Calculated properties

| crystal | case | functional | result |
|---|---|---|---|
| layered hexagonal GaN doped with 50 cat% Er, held flat | σ = 0, single SQS configuration, Ga24Er24N48 | r2SCAN+rVV10 | mean Bader charge of Ga 1.60 e; mean Bader charge of Er 1.92 e; mean Bader charge of N -1.76 e |
| layered hexagonal (held flat) GaN with Sc on 25% of the cation sites | clamped to the wurtzite phase's (0001) plane at -2% biaxial strain, one quasi-random Ga36Sc12N48 cell | r2SCAN+rVV10 | mean Bader charge of Ga 1.67 e; mean Bader charge of Sc 1.88 e; mean Bader charge of N -1.72 e |
| antipolar orthorhombic (Pbca) ZrO2 with Ga on 6.25% of the cation sites and compensating vacancies on 1.56% of the O sites | stress-free, one quasi-random Zr30Ga2O63 cell | r2SCAN+rVV10 | mean Bader charge of Ga 2.00 e; mean Bader charge of Zr 2.69 e; mean Bader charge of O -1.34 e |
| random zinc-blende In0.25Ga0.75P alloy | - | DFT-r2SCAN | mean Bader charge of Ga 0.92 e; mean Bader charge of In 0.96 e; mean Bader charge of P -0.93 e |